[r2SCAN+U] CrZrF6 (I4/mmm): magnetic moment per atom = 0.00 μB/atom